Calculations on ordered Mg₀.₄Zn₀.₆O [Imm2, No. 44] with DFT-PBE yield a bulk elastic modulus of 123 GPa. Calculations on BiSb₃Se₆ [R3m, No. 160] with SevenNet-l3i5+D3(BJ) (machine-learned potential) yield a bulk elastic modulus of 43 GPa. Calculations on HfTa4C5 [C2/m] with PET-OMAD-S (machine-learned potential) yield a bulk elastic modulus of 291 GPa. Calculations on ordered Si₀.₅Ge₀.₃Sn₀.₂ [R3m, No. 160] with PET-OMat-S (machine-learned potential) yield a bulk elastic modulus of 61 GPa.